When an O atom (bonded to 2 In and 2 Zn; 2.86 Å from the defect) at an O vacancy holding one H (charge -1; as H on metal; the missing O was bonded to 2 In, 1 Ga and 1 Zn; nearest metals In at 1.3 Å, In at 2.1 Å, Ga at 2.3 Å, Zn at 2.7 Å and Ga at 3.4 Å) in a-InGaZnO₄ model prepared by cooling at 3 K/ps is calculated with r²SCAN (remark: not checked against measurements; a learned potential made the glass; metals trap two of the electrons, and in HSE06 such forms are almost never as stable as charge +1; without the cell's charged background, about 0.2 eV higher per unit of positive charge; with the core hole its sign may differ), the initial-state contribution to the O 1s binding energy shift from the average over O atoms in the defect-free film is -0.47 eV and the initial-state contribution to the O 1s binding energy shift, referenced to the same atom with no defect present is 0.01 eV.